With DD-r2SCANH with spin-orbit coupling, we obtain for LuAlO3 (R3c) a DD-r²SCANH direct–fundamental gap difference E_g,dir − E_g of 0.00 eV.
With DD-r2SCANH with spin-orbit coupling, we obtain for Rb2SiS3 (C2/m) a DD-r²SCANH direct–fundamental gap difference E_g,dir − E_g of 0.09 eV.
With DD-r2SCANH with spin-orbit coupling, we obtain for PbOF (C2/c) a DD-r²SCANH direct–fundamental gap difference E_g,dir − E_g of 0.24 eV.
With DD-r2SCANH, we obtain for Li3AlP2 (Cmce) a DD-r²SCANH direct–fundamental gap difference E_g,dir − E_g of 0.00 eV.
With DD-r2SCANH with spin-orbit coupling, we obtain for zircon-type TaBO4 a DD-r²SCANH direct–fundamental gap difference E_g,dir − E_g of 0.04 eV.
With DD-r2SCANH, we obtain for H2Si2O3 (P321) a DD-r²SCANH direct–fundamental gap difference E_g,dir − E_g of 0.48 eV.
With DD-r2SCANH, we obtain for tetragonal SiS2 (I-42d) a DD-r²SCANH direct–fundamental gap difference E_g,dir − E_g of 0.14 eV.
Calculations on C11H6O10 (P21/c) with DD-r2SCANH yield a DD-r²SCANH direct–fundamental gap difference E_g,dir − E_g of 0.00 eV.
With DD-r2SCANH with spin-orbit coupling, we obtain for BiSbBr6 (P312) a DD-r²SCANH direct–fundamental gap difference E_g,dir − E_g of 0.00 eV.
Calculations on TaO(AsO4) (Pca21) with DD-r2SCANH with spin-orbit coupling yield a DD-r²SCANH direct–fundamental gap difference E_g,dir − E_g of 0.00 eV.
With DD-r2SCANH with spin-orbit coupling, we obtain for Ba3MgNb2O9 (P-3m1) a DD-r²SCANH direct–fundamental gap difference E_g,dir − E_g of 0.22 eV.
Calculations on KCl3 (Pnnm) with DD-r2SCANH yield a DD-r²SCANH direct–fundamental gap difference E_g,dir − E_g of 0.11 eV.
With DD-r2SCANH, we obtain for KCaP (P4/nmm) a DD-r²SCANH direct–fundamental gap difference E_g,dir − E_g of 0.22 eV.
With DD-r2SCANH with spin-orbit coupling, we obtain for defect chalcopyrite CdGa2Se4 (I-4) a DD-r²SCANH direct–fundamental gap difference E_g,dir − E_g of 0.00 eV.
Calculations on RbBr2F (P4/mmm) with DD-r2SCANH with spin-orbit coupling yield a DD-r²SCANH direct–fundamental gap difference E_g,dir − E_g of 0.00 eV.
With DD-r2SCANH with spin-orbit coupling, we obtain for SrCa3O4 (I4/mmm) a DD-r²SCANH direct–fundamental gap difference E_g,dir − E_g of 0.00 eV.
With DD-r2SCANH with spin-orbit coupling, we obtain for KNaBa2V2O8 (P-3m1) a DD-r²SCANH direct–fundamental gap difference E_g,dir − E_g of 0.00 eV.
With DD-r2SCANH with spin-orbit coupling, we obtain for Na3AgO2 (Ibam) a DD-r²SCANH direct–fundamental gap difference E_g,dir − E_g of 0.21 eV.
Calculations on Ca2Mg2CuP3 (P63/mmc) with DD-r2SCANH with spin-orbit coupling yield a DD-r²SCANH direct–fundamental gap difference E_g,dir − E_g of 1.18 eV.
Calculations on K3BrCl2 (I4/mmm) with DD-r2SCANH with spin-orbit coupling yield a DD-r²SCANH direct–fundamental gap difference E_g,dir − E_g of 0.00 eV.
Calculations on CaAgP3O9 (P-1) with DD-r2SCANH with spin-orbit coupling yield a DD-r²SCANH direct–fundamental gap difference E_g,dir − E_g of 0.16 eV.
With DD-r2SCANH with spin-orbit coupling, we obtain for scheelite-type CaMoO4 a DD-r²SCANH direct–fundamental gap difference E_g,dir − E_g of 0.00 eV.
Calculations on Be4Al5B11O28 (P1) with DD-r2SCANH yield a DD-r²SCANH direct–fundamental gap difference E_g,dir − E_g of 0.00 eV.
With DD-r2SCANH with spin-orbit coupling, we obtain for LuOI (P4/nmm) a DD-r²SCANH direct–fundamental gap difference E_g,dir − E_g of 0.27 eV.